[r2SCAN] TaAl₂ in Pnma, no. 62: minimal coincident interface area (MCIA) with ZnO(0001) at 2% tolerance = 54 Å², epitaxial strain on ZnO(0001) (best simple match) = 15.4 %